Computed values

Formula, Space group, Case, Method, Remark, Electron effective mass m* [mₑ], observed
trigonal YSc4AlN6, "P3m1, #156", -, DFT (r2SCAN), -, 0.28, -
rhombohedral Cs3MoO3Cl3, "R3, #146", -, AM05, doubtful, 4.81, -
triclinic MnGa2S2Se2, "P1, #1", -, DFT (r2SCAN), -, 0.74, -
rhombohedral Na4CdAs2, "R-3m, #166", -1.2% biaxial strain in the (0001) plane, TASK, -, 0.26, -
orthorhombic AlGaS2Se, "Cmc21, #36", -0.8% biaxial strain in the (010) plane, vdW-DF-cx, doubtful, 0.51, -
tetragonal In2WO6, "I-42m, #121", -, DFT (PBEsol), -, 0.43, -
tetragonal Mg2NaAlTe4, "I-42m, #121", -, DFT (PBEsol), -, 0.18, -
Ne, Fm-3m, -, HSE06+D3, -, 0.76, "Ne (solid, Fm-3m): electron mass 0.5 m_e (from Wannier series of CH3I impurity, impurity exciton spectra)"
tetragonal Ba4CuAuAs2, "P4/mmm, #123", -, DFT-LDA, doubtful: the gap is so narrow that the bands may be inverted, 0.12, -
rhombohedral CaSiH6, "R-3, #148", -, EV93, -, 0.46, -
orthorhombic Sc2SeO5, "Aem2, #39", -, r2SCAN+rVV10, -, 1.45, -
AgLiCdSiSe4, I-4, -, hybrid DFT (HSE06), -, 0.20, -
BiOI, -, "free-standing 2D crystal, +0.75% biaxial strain in its plane", WC, -, 0.18, -
Al6Se5S, P3m1, -3% biaxial strain in the (0001) plane, EV93, doubtful, 0.64, -
C26H34N4, P-1, -, rVV10, -, 2.21, -
Mg2CdCl6, C2/m, -, rev-vdW-DF2, -, 0.49, -